DFT results

Q: What does AMSET in r2SCAN with spin-orbit coupling give for SrMgCdP₂ (#14) (temperature: 300, carriers: holes, doping: 19)?
A: The hole mobility at room temperature (AMSET) is 54 cm² V⁻¹ s⁻¹, the S (AMSET, p = 10¹⁹ cm⁻³, T = 300 K) is 271 μV/K and the p-type PF_max (AMSET, 300 K) is 25.0 μW/(cm K²).